[TM] GeNO2Y (space group Imma, #74): hole effective mass mh* harmonically averaged over directions = 0.747 m0
[MS2] Li5PSe (space group P4/mmm, #123), at the lattice parameters of Li5PS: hole effective mass mh* harmonically averaged over directions = 0.475 m0
[r2SCAN] Al3AsN2 (space group Cmc21, #36), biaxially strained by +1.5% in the (001) plane: hole effective mass mh* harmonically averaged over directions = 1.017 m0, E(ε) − E(0) = 5.865 meV per atom, average in-plane normal stress (+ tensile, − compressive) = 4.639 GPa
[SCAN] Sr6TeS4Se (space group C2/m): hole effective mass mh* harmonically averaged over directions = 0.546 m0
[WC] Li4BaAs2 (space group R-3m): hole effective mass mh* harmonically averaged over directions = 0.372 m0
[AM05] Cd6S2SeTe3 (space group Cm, #8), biaxially strained by +2% in the (001) plane: hole effective mass mh* harmonically averaged over directions = 0.168 m0, E(ε) − E(0) = 3.970 meV per atom, average in-plane normal stress (+ tensile, − compressive) = 1.030 GPa
[r2SCAN] Ag2HfS2Se (space group C2/m), -2% uniaxial strain along [010]: hole effective mass mh* harmonically averaged over directions = 0.629 m0, E(ε) − E(0) = 1.982 meV per atom, stress along the uniaxial loading direction (positive for tension) = -1.380 GPa
[PBEsol] LiAuAl2Se4 (space group I-42m) (remark: doubtful): hole effective mass mh* harmonically averaged over directions = 0.836 m0